With RPBE, we obtain for Mg at the Σ3 (112)[1-10] symmetric tilt grain boundary in bcc Mo (one solute atom per 0.73 nm²) (remark: only its sign in r2SCAN was checked against measurements) a Rice-Wang change in work of separation per solute atom, solute at its most stable site on either fracture surface (negative if embrittling) of -1.45 eV.

Calculations on Cl on the Ni site at the (111) twin boundary in MnP-type NiSi (1 solute atom per 1.14 nm²) with DFT-PBEsol (remark: not checked against measurements; the cut leaves faces that lie above the crystal's plain ones) yield a Rice-Wang change in work of separation per solute atom, solute at its most stable site on either fracture surface (negative if embrittling) of -5.00 eV.

With RPBE, we obtain for Si at the Σ7 (0001) twist grain boundary in hcp Ru (1 solute atom per 1.33 nm²) (remark: only its sign in r2SCAN was checked against measurements) a Rice-Wang change in work of separation per solute atom, solute at its most stable site on either fracture surface (negative if embrittling) of -0.47 eV.

Calculations on Bi impurity at the Σ9 (221)[1-10] symmetric tilt grain boundary in face-centered cubic Cu (1 solute atom per 0.77 nm²) with DFT-r2SCAN (remark: only its sign was checked against measurements) yield a Rice-Wang embrittlement energy per solute atom, signed negative for embrittlers and positive for cohesion enhancers, solute not redistributed after cleavage of -2.09 eV and a W_sep(segregated) − W_sep(clean), as-cleaved solute position of -0.44 J/m2.

With RPBE, we obtain for a S_Ru substitutional defect at the Σ7 (321)[-111] symmetric tilt GB in RuAl (CsCl type) (1 solute atom per 1.00 nm²) (remark: not checked against measurements) a Rice-Wang embrittlement energy per solute atom, signed negative for embrittlers and positive for cohesion enhancers, solute not redistributed after cleavage of -1.63 eV.

With DFT-PBEsol, we obtain for Mn at a Σ = 5 (001) twist boundary in fcc Rh (1 solute atom per 0.72 nm²) (remark: only its sign in r2SCAN was checked against measurements) a Rice-Wang change in work of separation per solute atom, solute at its most stable site on either fracture surface (negative if embrittling) of -0.06 eV.

Calculations on Ru at the CSL interface of Cu(111) with two graphene layers (0.66 nm² per solute atom, 12:13 coincidence of surface unit cells, 16.1° in-plane rotation, strain in graphene of -1.5% and -1.5%) with rev-vdW-DF2 (remark: the same calculation in r2SCAN missed its lab check; an idealized interface, with no sites tried inside the graphene) yield a Rice-Wang strengthening energy η per solute atom (η < 0 for embrittlement, solute on the graphene side after separation) of 4.29 eV.

Calculations on interfacial O in the Al(111)/Ti-TiN(111) coincidence interface (Ti-terminated TiN) (1 solute per 0.90 nm², 13:12 surface unit cell match, twist angle 16.1°, TiN strain -1.7% and -1.7%) with DFT-PBEsol (remark: the same calculation in r2SCAN missed its lab check; an idealized interface, with no sites tried inside the TiN; the fracture surfaces are metastable; the conductor would break within itself first) yield a Rice-Wang embrittlement energy per solute atom, signed negative for embrittlers and positive for cohesion enhancers, solute ending up on the Al fracture surface of -0.58 eV.